When the (110) surface plane of ScInZnSe3 (space group Cmcm, #63) (7.5 Å thick) is calculated with HSE06, the electron affinity χ is 3.07 eV.

We ran EV93 on the (100) surface plane of BaSbO2Cl (space group Cmcm, #63) (8.7 Å thick) and found that its electron affinity χ is 3.23 eV.

We ran HSE12s on the (10-10) surface plane of InSbSe2 (space group R-3m, #166) (9.6 Å thick) and found that its electron affinity χ is 4.05 eV.

We ran LDA on the (010) surface of In3AsS3 (space group Cm) (10.1 Å film) and found that its electron affinity χ is 4.89 eV.

When an atomically thin sheet of PtOF2 is calculated with N12-SX, the electron affinity χ is 7.80 eV.

We ran r2SCAN+SOC on the (100) surface plane of KPdH (space group Cmcm, #63) (10.9 Å thick) and found that its electron affinity χ is 2.16 eV.

When the (100) surface plane of Cs2AgCuBr6 (space group I4/mmm, #139) (14.8 Å thick) is calculated with PBEsol, the electron affinity χ is 5.70 eV.

When the (100) surface plane of OsSbTe (space group P21/c, #14) (12.1 Å thick) is calculated with r2SCAN, the electron affinity χ is 4.59 eV.